Simulation summary

HSE06 hybrid DFT run on cadmium cyanamide (CdCN₂) in R3̄m, No. 166 (remark: doubtful) finished: mean electron mass = 0.70 m_e
rev-vdW-DF2 run on hafnium zirconium tin sulfide Hf₂ZrSnS₈ in P1, No. 1 (remark: doubtful: the gap is so narrow that the bands may be inverted) finished: mean electron mass = 0.43 m_e
r2SCAN meta-GGA run on tantala (Ta₂O₅) in Pbam, No. 55, +2% [100] uniaxial strain finished: mean electron mass = 0.72 m_e
GLLB-SC run on strontium palladium phosphide SrPdP₆ in C2/m, No. 12 finished: mean electron mass = 0.19 m_e